formula  case  functional  remark  thermodynamic threshold energy at 0 K [eV]
gas-phase dissociative ionization e⁻ + Ru(EtCp)Et → Ru(EtCp)⁺ + C2H5 + 2 e⁻  -  B2GP-PLYP-D3(BJ)//ωB97X-D3(BJ)  not checked against measurements  8.63
electron-attachment-induced fragmentation of vapor-phase GeOF into GeO⁻ and neutral F  -  r2SCAN-D4//ωB97X-D3(BJ)  not checked against measurements  2.46
dissociative electron attachment to gas-phase RhH(CO)4 yielding H⁻ and Rh(CO)4  -  PBE0-D3(BJ)//ωB97X-D3(BJ)  not checked against measurements  2.14
gas-phase dissociative ionization e⁻ + AcOnBu → nBu + OAc⁺ (rearranged) + 2 e⁻  parent molecule: butyl acetate  ωB97M-V//ωB97X-D3(BJ)  -  11.46